When CoAl2Ni (Cm, monoclinic) is calculated with SevenNet-l3i5 (machine-learned potential) (remark: without LO-TO splitting), the top zone-centre optical mode is 382 1/cm.

When ScBi2FeO6 (R3) is calculated with PET-OMat-S (machine-learned potential) (remark: not the ground state; without LO-TO splitting), the top zone-centre optical mode is 631 1/cm.

When Na2Mg3Te4 (P-43m, cubic) is calculated with DFT-LDA (remark: without LO-TO splitting), the top zone-centre optical mode is 282 1/cm.

We ran DFT-LDA on ordered ZrS1.5Se0.5 (P3m1, trigonal) (remark: without LO-TO splitting) and found that its top zone-centre optical mode is 338 1/cm.